DFT results

Q: What does r2SCAN+rVV10//rev-vdW-DF2 give for Mo(CH3C(CH2)(CH3)N)((CH3)3CN) adsorbed on Si-terminated Mo3Si(110) (remark: the same calculation in rev-vdW-DF2 missed its lab check)?
A: The formation energy referenced to solid Mo and gas-phase CH<sub>4</sub>, NH<sub>3</sub> and H<sub>2</sub> is 5.52 eV.

Task: estimate the RPBE//rev-vdW-DF2 result for OC(O)C(O)CC(O)O on Cu(111) (remark: the same calculation in rev-vdW-DF2 missed its lab check).
Answer: formation energy E<sub>f</sub> with respect to gaseous H<sub>2</sub>O, CH<sub>4</sub> and H<sub>2</sub> 11.34 eV

Task: estimate the optB88-vdW//rev-vdW-DF2 result for CCHCHCHCHC on Ir(111) (remark: the same calculation in rev-vdW-DF2 missed its lab check).
Answer: formation energy relative to CH<sub>4</sub>(g) and H<sub>2</sub>(g) 5.53 eV

Task: estimate the RPBE//rev-vdW-DF2 result for SiH3SiH2 adsorbed on Mo(110) precovered with 2.7 N(CH3)2 per nm² (1.12 nm² cell) (remark: the same calculation in rev-vdW-DF2 missed its lab check on clean surfaces; the layer rearranges into a higher form than its reference, and a lower one may exist; an adsorbate has partly split; an adsorbed state may be short-lived).
Answer: formation energy relative to SiH<sub>4</sub>(g) and H<sub>2</sub>(g) -1.63 eV and ΔΔE_ads vs. clean surface (positive = weaker binding) -0.03 eV

Task: estimate the optB88-vdW//rev-vdW-DF2 result for CH<sub>2</sub>OH adsorbed on ethylbenzene-precovered Ru(0001) (1.3 PhEt/nm²) (1.59 nm² cell, PhEt: ethylbenzene) (remark: the same calculation in rev-vdW-DF2 missed its lab check on clean surfaces).
Answer: formation energy E<sub>f</sub> with respect to gaseous CH<sub>4</sub>, H<sub>2</sub>O and H<sub>2</sub> 0.88 eV

Task: estimate the HSE06 (relaxed in HSE06) result for fluorine incorporated in place of oxygen in a low-density amorphous InGaZnO<sub>4</sub> network (mass density 5.24 g/cm³) (site: O, original coordination: 2 Ga (1.82, 1.89 Å) + 1 Zn (2.03 Å), Fermi level: CBM, reference states: ½F<sub>2</sub> and ½O<sub>2</sub>) (remark: a learned potential made the glass; not checked against measurements; one site in one model; includes a lasting rearrangement of the glass).
Answer: E<sub>f</sub> (q = -1) 0.23 eV

Q: What does HSE06 give for interstitial O in amorphous In-Ga-O with an In/Ga atomic ratio of 1/1 (at a site where it rests at charge 0 as a peroxide ion, with O bonded to In at 2.24 Å, In at 2.39 Å, In at 2.63 Å, and O bonded to In at 2.13 Å, In at 2.17 Å, Ga at 2.34 Å, Fermi level at the conduction band minimum, against ½O2) (remark: a learned potential made the glass; not checked against measurements, and a related check on crystals missed; a single hole may be bound too weakly; one site in one model; a lower form of another sort isn't counted)?
A: The E<sub>f</sub> (q = -1) is 0.43 eV.

Task: estimate the r²SCAN result for O vacancy near the amorphous Al<sub>2</sub>O<sub>3</sub>/amorphous InGaZnO<sub>4</sub> interface (d = 0.4 Å from interface 2 into a-Al<sub>2</sub>O<sub>3</sub>, first shell 2 Al / 2 In, E<sub>F</sub> = E<sub>V</sub> (a-InGaZnO<sub>4</sub>), μ ref. O<sub>2</sub> molecule) (remark: one site in one model; includes a wider rearrangement of the stack; not converged with the cell's size; an unsure charge correction; a lower structure may be missing; not checked against measurements).
Answer: E<sub>f</sub> (q = +2) 0.51 eV

Task: estimate the rev-vdW-DF2 result for atomic N adsorbed on Si-terminated hexagonal MoSi2(10-11) (remark: this method missed its lab check).
Answer: formation energy relative to NH<sub>3</sub>(g) and H<sub>2</sub>(g) 0.34 eV

Task: estimate the HSE06 (relaxed in HSE06) result for interstitial F in amorphous In-Ga-O with an In/Ga atomic ratio of 1/5 (site where it relaxes to a fluoride ion in the -1 charge state, F coordinated to Ga (1.95 Å) and In (2.30 Å), Fermi level at the CBM, relative to ½F<sub>2</sub>) (remark: a learned potential made the glass; not checked against measurements; one site in one model).
Answer: E<sub>f</sub> (q = -1) -3.41 eV

Q: What does rev-vdW-DF2 give for AlCl4 adsorbed on Al-terminated RuAl(100) (remark: this method missed its lab check)?
A: The formation energy w.r.t. Al(s) + HCl(g) + H<sub>2</sub>(g) is -7.52 eV.

Task: estimate the RPBE//rev-vdW-DF2 result for SiBr<sub>2</sub>CH<sub>3</sub> adsorbed on the Si-terminated C54 TiSi<sub>2</sub>(111) surface (remark: the same calculation in rev-vdW-DF2 missed its lab check).
Answer: formation energy (gas-phase reference states: CH<sub>4</sub>, SiH<sub>4</sub>, HBr, H<sub>2</sub>) -1.07 eV

Task: estimate the r²SCAN result for V_O near the HfO<sub>2</sub>/Si(001) interface (0.3 Å into the amorphous HfO2 from interface 1, the upper (001) face of Si against HfO2, at a site bonded to 1 Hf + 2 Si, Fermi level at the VBM of Si, against O2 molecules) (remark: one site in one model; not checked against measurements).
Answer: E<sub>f</sub> (q = +1) 5.69 eV

Task: estimate the HISS result for a near-interface O vacancy in the nitrided SiO<sub>2</sub>/4H-SiC system on the polar (0001) and (000-1) faces (3.0 Å into the amorphous SiO2 from interface 1, the Si face, (0001), of 4H-SiC against nitrided SiO2, at a site bonded to 2 Si, Fermi level at the VBM of 4H-SiC, against O2 molecules) (remark: one site in one model; a lower state of another sort isn't counted; not checked against measurements).
Answer: E<sub>f</sub> (q = +2) 2.52 eV

Q: What does HISS give for the fluorine-on-oxygen substitutional defect in Ga<sub>2</sub>O<sub>3</sub> (amorphous) (site: O, original coordination: 3 Ga (1.83, 1.93, 1.95 Å), Fermi level: CBM, reference states: ½F<sub>2</sub> and ½O<sub>2</sub>) (remark: a learned potential made the glass; not checked against measurements; one site in one model)?
A: The E<sub>f</sub> (q = +1) is 0.81 eV and the E<sub>f</sub> (q = -1) is 0.78 eV.

Task: estimate the r2SCAN+rVV10//rev-vdW-DF2 result for COOH(ads) on CH<sub>2</sub>CHCH<sub>2</sub>-precovered Rh(111) with a CH<sub>2</sub>CHCH<sub>2</sub> areal density of 3.0 × 10^14 cm⁻² (surface cell area 1.01 nm²) (remark: the same calculation in rev-vdW-DF2 missed its lab check on clean surfaces; the slab's lower magnetic state isn't used).
Answer: formation energy E<sub>f</sub> with respect to gaseous H<sub>2</sub>O, CH<sub>4</sub> and H<sub>2</sub> 1.17 eV and ΔΔE_ads vs. clean surface (positive = weaker binding) -0.04 eV